Computed values

formula & case & theory & remark & thermodynamically stable charge state with the Fermi level at the Si valence band maximum [e] & defect charge state with the Fermi level at the Si conduction band edge [e] \\
\hline
SiO2 on Si(001) & Si dangling bond (backed by three Si, a model of the Pb1 centre) with B in place of the Si near the interface, 0.7 Å into the Si from interface 2 & DFT (r2SCAN) & one site in one model; shallow levels aren't counted & 0.00 & -1 \\
H interstitial near the interfaces of a HfO$_{2}$/SiO$_{2}$/Si(110) gate stack & 5.2 Å into the amorphous HfO2 from interface 3, the second interface of SiO2 with HfO2, bonded to 1 O at charge +1, bonded to 2 Hf at charge -1 & hybrid DFT (HSE06) & one site in one model; shallow levels aren't counted; its depth differs with its charge & 1 & -1 \\